Simulation summary

compound & case & method & remark & C_Q(¹¹⁵In) [MHz] \\
\hline
amorphous InGaZnO4 of low density (4.75 g/cm³) & In atom (bonded to 5 O; 3.92 Å from the defect) at an O vacancy (charge 0; the missing O was bonded to 2 In, 1 Ga and 1 Zn; nearest metals Zn at 1.8 Å, Ga at 1.9 Å, In at 2.6 Å, In at 2.6 Å and Ga at 3.3 Å) & HSE06 on r2SCAN geometries & such values missed their lab check, which had only other elements; a learned potential made the glass; the sign means little, as η is near 1 & -244 \\